Calculated properties

Calculations on TbLiO₂ in Pnma (T/K = 300) with r2SCAN meta-GGA yield a size of cubic forces relative to harmonic forces in per cent for classical thermal motion of 18, a four-phonon percentage of the total scattering rate of heat-carrying phonons of 9 and a percentage of lattice thermal conductivity from wave-like tunnelling of 7.